Calculated properties

| Formula | Space group | Method | Formation energy [eV/atom] |
|---|---|---|---|
| orthorhombic TaWSi₂ | Amm2 | HSE06 | -0.21 |